Simulation summary

At the r2SCAN level, Hf2SiO6 (P312) shows an ε(0) of 23. According to r2SCAN, Li₂MgBr₄ (Pmn2₁, orthorhombic) has an ε(0) of 4. At the r2SCAN level, beta-lutetium pyrosilicate shows an ε(0) of 8. At the r2SCAN level, calcium scandate (Pnma, orthorhombic) shows an ε(0) of 20.